We ran r2SCAN+rVV10 on NaAgAs2Te4 (C2/m, no. 12) and found that its average volume per atom is 27.4 A^3/atom.